compound & space group & theory & electron drift velocity reduction from E$_{peak}$ to 2E_peak [%] & peak electron drift velocity [10⁷ cm/s] & field E at which electron v$_d$ reaches 90% of v$_{max}$ [kV/cm] & Monte Carlo electron mobility along the field [cm2/V·s] & electron peak-velocity field [kV/cm] & ensemble-averaged electron energy at a field strength of 100 kV/cm [eV] \\
\hline
Be1 Hg1 S2 & I-42d & ensemble Monte Carlo (on r2SCAN's valleys corrected by HSE06) & 29 & 1.56 & 82 & 220 & 110 & 0.219 \\